Calculated properties

Within r2SCAN, Sc interface diffusion at the Rh(111) ∥ α-Al2O3(0001) CSL interface (Al-terminated) (3:1 coincidence cell, rotation angle 30°, Al2O3 strained by -2.2% and -2.2%) (remark: this method missed its lab check; an idealized interface; the cell's two interfaces act on each other across the thin layer) is found to have a relative stability of substitutional Sc (energy above the lowest-energy Sc state there) of 0.00 eV and an energy of the Sc_Rh–V_Rh pair relative to the most stable Sc state there of 0.54 eV.
Within r2SCAN, Sc grain-boundary diffusion in the Σ = 11 (113)[1-10] symmetric tilt GB of FCC Rh (remark: this method missed its lab check) is found to have a relative stability of substitutional Sc (energy above the lowest-energy Sc state there) of 0.00 eV and an energy of the Sc_Rh–V_Rh pair relative to the most stable Sc state there of 0.77 eV.